| formula | space group | functional | misfit strain ε on Ni(111) (optimal simple match with symmetry preserved) [%] |
|---|---|---|---|
| rhombohedral LaFeO$_{3}$ | - | DFT (r2SCAN) | 11.9 |
| LaMn$_{2}$O$_{6}$ | P-31m | DFT (r2SCAN) | 0.1 |